Calculated properties

1. monoclinic InZrCl₄F (#12): DFT (r2SCAN) mass density 3.27 g/cm3, signed distance to the hull of all other phases (positive above) 23 meV/atom, atomization energy per atom 4.16 eV per atom
2. monoclinic AgAuO₂ (#14): DFT (r2SCAN) ion-clamped dielectric constant (r²SCAN) 7.60